[HSE06] 2H-molybdenum(IV) sulfide, (C_{S} + Ti_{Mo}) complex, 2H polytype, at the measured lattice, charge -1, Cs symmetry: interatomic distance d_C–Mo from the defect C, averaged over 2 adjacent Mo atoms = 2.005 Å